DFT results

bare Pt(111), inhibitor layer of ethanol (bound by EtOH → C2H5O* + ½ H2), 1.67 nm² cell, 0.6 molecules per nm²
functional: r2SCAN+rVV10
mean surface-adsorbate C-Pt bond length: 2.10 angstrom
mean net Bader charge of the largest adsorbed fragment per molecule: 0.17 e
Δμ per cell vs. the uninhibited surface (positive for positive end outward): 0.30 e Å